First-principles data

| Formula | Case | Method | Remark | Zn 2p3/2 binding energy (referenced to the vacuum level of the adsorbate-free surface, calibrated to one measured line) [eV] |
|---|---|---|---|---|
| am-InGaZnO4 with a surface OH concentration of 6.9 per nm² | surface Zn atom (bonded to 3 O, and to Cl of the adsorbate; 0.8 Å below the adsorbate-free surface's top heavy atom) beside intact adsorbed Si2Cl6, coverage = 0.86/nm2 | HSE06 ΔSCF on r2SCAN+rVV10 geometries | its lab check passed, but had no case like this; one small patch, and a learned potential made the glass; the surface is metastable, as it has a lower form; its calibration, in a metal, may not carry over; at best metastable, as a reacted form is lower; a bond of the surface opens | 1026.90 |
| hydroxylated wurtzite ZnO(0001) with a bridging OH density of 5.6 × 10¹⁴ cm⁻² | surface Zn atom (bonded to 4 O; 1.3 Å below the adsorbate-free surface's top heavy atom; one of 2 alike) beside intact adsorbed EtOH, coverage = 0.92/nm2 | HSE06 ΔSCF on r2SCAN+rVV10 geometries | the slab has an unscreened polarization field; the slab's own field lowers the top's lines by roughly 0.2 eV against the substrate's; its calibration, in a metal, may not carry over; at best metastable, as a reacted form is lower; a bond of the surface opens | 1024.61 |